Computed values

Task: estimate the DFT (LDA) result for Hf3ZrO8 (#12) ((001)-plane biaxial strain: -1%).
Answer: longest O–neighbour distance in the first coordination sphere 2.070 Å and strain component in the direction normal to (001) 1.311 %

Q: What does DFT (PBEsol) give for Pb2ZrTiO6 (P4mm)?
A: The ΔE relative to Amm2 is -11.89 meV atom⁻¹.

Q: What does DFT (PBEsol) give for TiMo4 (#166) (under an applied pressure of 4 GPa)?
A: The lattice parameter a is 2.952 Å, the lattice parameter c is 30.76 Å, the crystal density is 9.262 g cm⁻³, the mean nearest-neighbour distance is 2.643 Å, the shortest center-to-vertex distance in the Mo coordination polyhedron is 2.630 Å and the longest Mo–neighbour distance in the first coordination sphere is 2.952 Å.

Q: What does PBE+D3(BJ) give for Mo2S3Te (#187) ((0001)-plane biaxial strain: +1%)?
A: The lattice parameter a is 3.259 Å, the lattice parameter c is 24.89 Å, the crystal density is 6.029 g cm⁻³, the mean nearest-neighbour distance is 2.490 Å, the shortest center-to-vertex distance in the S coordination polyhedron is 2.424 Å and the longest S–neighbour distance in the first coordination sphere is 2.426 Å.